Simulation summary

rev-vdW-DF2//r2SCAN+rVV10 predicts that the reaction [CH2O3S]H* + RuO4 → [CH2O3S]ORuO2(OH)* at a full inhibitor layer of methanesulfonic acid (bound by MeSO3H → CH3SO3* + ½ H2; 5.6 per nm²) on bare TiN(100) (1.78 nm² cell) (remark: not checked against measurements; an unconfirmed saddle; its electronic state is in doubt; the adsorbed precursor is ionized, so this holds only at about one per cell) has an ETS − EIS, with the adsorbed state as initial state (IS) of 1.59 eV.

r2SCAN+rVV10 gives the reaction F* + MoO2Cl2 → MoO2FCl2* (bound by one of its O in the place of that F) on a-HfO₂ (F coverage: 6.7 nm⁻²) (supercell area of 1.19 nm²) (remark: this method missed its lab check on barriers; a lower path may exist; includes a rearrangement of the surface; one patch of a glass that a learned potential made; the slab has a lower form) an ETS − EIS, with the adsorbed state as initial state (IS) of 1.15 eV.